cubic Al1 Ni1 Pd1 Rh1 in F-43m / PBEsol / V/N: 12.9 Å³/atom
Hf5TaRu6 in Immm, (001) surface, 13.6 Å film / SG4 (remark: doubtful: it includes the strain energy of another functional's geometry) / surface energy: 2.42 J/m2